Simulation summary

According to MACE-MPA-0 (machine-learned potential), the neutral Sb_i defect in cubic La3Sb (space group Pm-3m) (Sb-rich limit, 32-atom supercell) (remark: doubtful: the cell, or its vacuum, may be too small for this result) has a ΔE_f of 1.39 eV. At the DFT-r2SCAN level, the neutral V_Mn defect in cubic MnCu3Te4 (space group P-43m) (32-atom host supercell, chemical potentials taken from the elemental phases) shows a ΔE_f of 2.14 eV. At the DFT-PBEsol level, the neutral V_Cu defect (next to 10 Cu and 2 Mg) in rhombohedral MgCu5 (space group R32) (Mg-rich limit, 24-atom supercell) shows a ΔE_f of 1.16 eV. At the BEEF-vdW level, a neutral Ge vacancy (site 1 of 8) in Sn5Ge8Si (space group Cm) (42-atom cell, from the pure elements) (remark: doubtful: it includes the strain energy of another functional's geometry) shows a ΔE_f of 0.73 eV. According to DFT-PBEsol, a neutral Sn vacancy (8-fold site) in HfSn2SiO8 (space group I-4m2) (48-atom cell, from the pure elements) has a ΔE_f of 11.60 eV. At the DFT-HSE06 level, the neutral H_i defect in trigonal HfPtGe (space group P31m) (27-atom host supercell, chemical potentials taken from the elemental phases) (remark: doubtful: it includes the strain energy of another functional's geometry) shows a ΔE_f of 0.51 eV. At the SevenNet-l3i5 (machine-learned potential) level, the neutral C_i defect in cubic BaCaMgZn (space group F-43m) (32-atom host supercell, chemical potentials taken from the elemental phases) shows a ΔE_f of 1.11 eV. At the DFT-HSE06 level, the neutral Bi_As defect in trigonal Y3As2Bi (space group P-3m1) (24-atom host supercell, chemical potentials taken from the elemental phases) (remark: doubtful: it includes the strain energy of another functional's geometry) shows a ΔE_f of 1.60 eV. At the DFT (LDA) level, the neutral Ag_i defect in triclinic ZnN6 (space group P1) (Zn-rich limit, 28-atom supercell) (remark: doubtful: it includes the strain energy of another functional's geometry) shows a ΔE_f of 2.17 eV. According to DFT-PBEsol, the neutral V_Pd defect (site 4 of 4) in tetragonal Ti2NbPd9 (space group P4/mmm) (48-atom host supercell, chemical potentials taken from the elemental phases) has a ΔE_f of 2.26 eV. According to DFT-HSE06, the neutral Ge_Si defect in orthorhombic Ba2CuGeSi2 (space group Fmmm) (24-atom host supercell, chemical potentials taken from the elemental phases) (remark: doubtful: it includes the strain energy of another functional's geometry) has a ΔE_f of -0.19 eV. According to r²SCAN+SOC, the neutral V_Cs defect (3-fold site) in triclinic Cs2AuCdO (space group P-1) (30-atom host supercell, chemical potentials taken from the elemental phases) (remark: doubtful: it includes the strain energy of another functional's geometry) has a ΔE_f of 1.46 eV. According to r²SCAN+rVV10, the neutral V_P defect in orthorhombic CoPS (space group Pmn2_1) (24-atom host supercell, chemical potentials taken from the elemental phases) has a ΔE_f of 3.48 eV. According to DFT-HSE06, the neutral Ag_Pt defect in rhombohedral PtAgF6 (space group R-3) (32-atom host supercell, chemical potentials taken from the elemental phases) (remark: doubtful: it includes the strain energy of another functional's geometry) has a ΔE_f of 2.26 eV. According to PET-MAD-S 1.6 (machine-learned potential), a neutral W-on-V antisite (site 2 of 3) in V5W11 (space group P4/mmm) (32-atom cell, W-rich) has a ΔE_f of -0.07 eV. At the r²SCAN+SOC level, the neutral V_Pt defect (site 4 of 4) in tetragonal Pt9Zn2Sn (space group P4/mmm) (24-atom host supercell, chemical potentials taken from the elemental phases) (remark: doubtful: it includes the strain energy of another functional's geometry) shows a ΔE_f of 0.86 eV. According to MACE-MPA-0 (machine-learned potential), a neutral O vacancy (site 1 of 5) in NbTi5O12 (space group C2/m) (36-atom cell, from the pure elements) has a ΔE_f of 5.18 eV. According to SCAN+rVV10, the neutral Rb_Cs defect in cubic CsRbHgTe (space group F-43m) (32-atom host supercell, chemical potentials taken from the elemental phases) has a ΔE_f of 0.04 eV. According to PBEsol+D3, the neutral Cd_Hg defect (next to 3 S and 1 Se) in monoclinic CdHgSSe (space group Cm) (32-atom host supercell, chemical potentials taken from the elemental phases) (remark: doubtful: it includes the strain energy of another functional's geometry) has a ΔE_f of -0.57 eV. At the DFT-HSE06 level, the neutral V_Zn defect in trigonal Sc3Cu2Zn (space group P-3m1) (36-atom host supercell, chemical potentials taken from the elemental phases) (remark: doubtful: it includes the strain energy of another functional's geometry) shows a ΔE_f of 1.42 eV. At the DFT-HSE06 level, the neutral V_Sr defect in orthorhombic Ba3Sr (space group Cmcm) (Sr-rich limit, 32-atom supercell) (remark: doubtful: it includes the strain energy of another functional's geometry) shows a ΔE_f of 0.96 eV. According to mBEEF, the neutral V_N defect (site 2 of 2) in orthorhombic NaAgN2O4 (space group Fdd2) (32-atom host supercell, chemical potentials taken from the elemental phases) (remark: doubtful: it includes the strain energy of another functional's geometry) has a ΔE_f of 1.12 eV. According to rVV10, the neutral Sb_In defect in orthorhombic In2Ga2Al3Sb7 (space group Imm2) (28-atom host supercell, chemical potentials taken from the elemental phases) (remark: doubtful: it includes the strain energy of another functional's geometry) has a ΔE_f of 1.41 eV. According to DFT-HSE06, the neutral Sc_P defect (site 2 of 2) in monoclinic Sc5ZrP6 (space group C2/m) (36-atom host supercell, chemical potentials taken from the elemental phases) (remark: doubtful: it includes the strain energy of another functional's geometry) has a ΔE_f of 6.04 eV.